DFT results

Calculations on a surface Al atom (bonded to 6 Ru and 4 Al, and to Si of the adsorbate; 0.1 Å above the adsorbate-free surface's top heavy atom) beside intact adsorbed SiI4 on clean RuAl(110) (surface concentration Γ = 1.00 nm⁻²) with r2SCAN+rVV10 (remark: at best metastable, as a reacted form is lower) yield a shortest bond length Al-Ru of 2.58 Å, a longest bond length Al-Ru of 2.62 Å, a shortest bond length Al-Al of 2.93 Å, a longest bond length Al-Al of 2.98 Å and a bond length Al-Si (to the adsorbate) of 2.64 Å.